First-principles data

## Pd2Ni (I4/mmm), +2% [001] uniaxial strain
PBEsol results
electronic DOS in a window of about ±0.2 eV centered on the Fermi energy: 1.553 states/eV per atom
average Fermi velocity: 2.884 10⁵ m/s
spin polarization P close to the Fermi level: -69.83 %
largest local magnetic moment (spin contribution): 0.863 μB
ΔE vs. the undeformed cell: 1.815 meV atom⁻¹
tension-positive uniaxial stress: 2.222 GPa

## Sn2Si3C4Ge (I-4m2)
PBEsol results
electronic DOS in a window of about ±0.2 eV centered on the Fermi energy: 0.151 states/eV per atom